Formula & Symmetry & System & Theory & Remark & Result \\
\hline
Nb$_6$RhNi & Pm$\bar{3}$, #200 & - & r²SCAN & - & density of states N(E) averaged over approximately E$_F$ ± 0.4 eV 0.897 states/eV per atom \\
palladium(II) selenide (PdSe) & P4$_2$/m, #84 & Y atom occupying a Pd lattice site (site 1 of 3), 1 in 16 & GAM & - & substitution energy -2.46 eV \\
Mg$_2$Ga$_2$Al$_3$ (001) & C2/m, #12 & 13.3 Å film & r²SCAN & - & electron work function 4.21 eV \\
K$_2$Ni$_4$Te$_3$Se & Amm2, #38 & - & HISS & - & calculated bandgap 0.00 eV \\
YNiGa$_2$ (001) & Cmcm, #63 & 9.9 Å film & r²SCAN & - & density of states N(E) averaged over approximately E$_F$ ± 0.2 eV 0.723 states/eV per atom \\
SrGa$_4$O$_7$ & C2/c, #15 & Se atom occupying an O lattice site (site 1 of 4), 1 in 14 & PBEsol+D3(BJ) & - & calculated widest gap in the density of states around E$_F$ 1.186 eV; calculated HOMO-LUMO gap 1.186 eV \\
ScPtNiSn (110) & F$\bar{4}$3m, #216 & 4.5 Å film & r²SCAN+rVV10 & - & density of states N(E) averaged over approximately E$_F$ ± 0.2 eV 0.707 states/eV per atom \\
Cd5S2Se2Te & Cm & (010) surface, 6.4 Å film & SCAN+rVV10 & - & electron affinity χ 4.01 eV \\
Ir$_4$CoAl$_5$ (110) & P4/mmm, #123 & 8.4 Å film & LDA & doubtful & maximum site-projected spin moment 0.002 μB \\
Ta$_3$V$_2$CN$_4$ & P$\bar{6}$m2, #187 & Zr atom occupying a Ta lattice site (site 1 of 2), 1 in 12 & HSEsol+SOC & - & density of states N(E) averaged over approximately E$_F$ ± 0.4 eV 0.344 states/eV per atom \\
V$_6$RhNi & Pm$\bar{3}$, #200 & - & PET-OMat-S (machine-learned potential) & - & E$_f$ -0.23 eV atom⁻¹ \\
Ti2PtAgAl2(11-20) slab & P-6m2, no. 187 & 6.6 Å thick & optB88-vdW & - & electron work function 4.74 eV \\
V$_2$Ru$_3$Ir$_3$ & P$\bar{6}$m2, #187 & neutral vanadium antisite on the Ru site, 24-atom cell & PBEsol & - & density of states N(E) averaged over approximately E$_F$ ± 0.4 eV 0.890 states/eV per atom \\
YCuSe$_2$ & P2/m, #10 & - & r²SCAN & - & θ$_D$^el 268.1 K \\
CuPd$_4$O$_8$ & R3m, #160 & - & MACE-MPA-0 (machine-learned potential) & - & polycrystalline shear modulus in the Voigt-Reuss-Hill approximation 9.11 GPa; isotropic Young's modulus in the Voigt–Reuss–Hill (VRH) scheme 26.57 GPa; highest Gamma-point phonon wavenumber of the calculated cell 511.4 cm-1; mixing enthalpy with respect to F$\bar{4}$3m Cu$_5$O$_8$ and F$\bar{4}$3m Pd$_5$O$_8$ -1.192 meV atom⁻¹; ν (Hill average) 0.458; v$_L$ (polycrystal) 4.393 km s⁻¹ \\
Zr2NiGe2 & C2/m & Fe substituting for Ni, 1 in 6 & optB86b-vdW & doubtful: it includes the strain energy of another functional's geometry & substitution energy 0.59 eV \\
Pb$_7$S$_4$Se$_3$ & P1, #1 & Te atom occupying a Se lattice site (site 2 of 3), 1 in 6 & r²SCAN & - & calculated widest gap in the density of states around E$_F$ 0.435 eV; calculated HOMO-LUMO gap 0.435 eV \\
Ti5Ru4Cu & P4/m & - & PET-MAD-S 1.6 (machine-learned potential) & - & polycrystalline shear modulus in the Voigt-Reuss-Hill approximation 77.95 GPa; isotropic Young's modulus in the Voigt–Reuss–Hill (VRH) scheme 198.7 GPa; elastic tensor component C$_{11}$ 247.4 GPa; elastic tensor component C$_{12}$ 101.9 GPa; elastic tensor component C$_{13}$ 82.30 GPa; elastic tensor component C$_{33}$ 294.6 GPa \\
TiNb$_2$Sn & P4$_2$/mmc, #131 & neutral Sn vacancy, 32-atom cell, from the pure elements & PET-MAD-S 1.6 (machine-learned potential) & - & E$_f$ 4.17 eV \\
Li$_3$Ag$_2$Cu & Amm2, #38 & - & HSE06 & - & density of states N(E) averaged over approximately E$_F$ ± 0.4 eV 0.258 states/eV per atom \\
stannite copper zinc germanium sulfide & - & B atom occupying a Cu lattice site, 1 in 8 & PBEsol & - & substitution energy 2.58 eV \\
rock-salt indium arsenide & - & Si atom occupying an As lattice site, 12.5% Si & PBEsol+D3 & - & density of states N(E) averaged over approximately E$_F$ ± 0.4 eV 0.487 states/eV per atom \\
Ti$_2$IrRh$_9$ & P4/mmm, #123 & neutral Ti vacancy, 48-atom cell & r²SCAN & - & density of states N(E) averaged over approximately E$_F$ ± 0.4 eV 0.914 states/eV per atom \\
SrLaAgSTe$_2$ (010) & Cmcm, #63 & 7.2 Å film & HSE06 & - & average nearest-neighbor distance ⟨d$_{NN}$⟩ 2.765 Å; film thickness (nucleus to nucleus) 4.937 Å; closest atom–atom distance 2.700 Å \\
Ba$_8$ZnHg$_3$As$_2$P$_6$ & P1, #1 & - & PBEsol & doubtful: the gap is so narrow that the bands may be inverted & electron effective mass m* 0.13 m₀ \\
CrPdP & P$\bar{6}$2m, #189 & - & rev-vdW-DF2+SOC & - & calculated bandgap 0.00 eV \\
RhPtNi$_2$ & P4mm, #99 & - & PET-OMat-S (machine-learned potential) & - & elastic tensor component C$_{44}$ 130.0 GPa; ν (Hill average) 0.310; v$_L$ (polycrystal) 5.003 km s⁻¹; transverse sound velocity v$_t$ of the polycrystalline aggregate 2.627 km s⁻¹; θ$_D$^el 372.8 K \\
BaPd2Au4 & I4/mmm & - & r²SCAN & - & a-axis lattice constant 7.115 Å; unit-cell parameter c 5.534 Å \\
CsRbAu$_2$O$_2$ & Immm, #71 & - & r²SCAN & - & K$_0$ 28 GPa \\
MgCdZn$_2$Si$_2$O$_8$ & Pm, #6 & - & WC & doubtful: it includes the strain energy of another functional's geometry & E$_f$ -2.07 eV atom⁻¹ \\
PtCuAl & P$\bar{3}$m1, #164 & Pd atom occupying a Pt lattice site, 1 in 12 & HSE06 & - & density of states N(E) averaged over approximately E$_F$ ± 0.4 eV 0.280 states/eV per atom \\
W2MoS6 & P1 & - & M06-SX & - & calculated widest gap in the density of states around E$_F$ 1.669 eV; calculated HOMO-LUMO gap 1.669 eV \\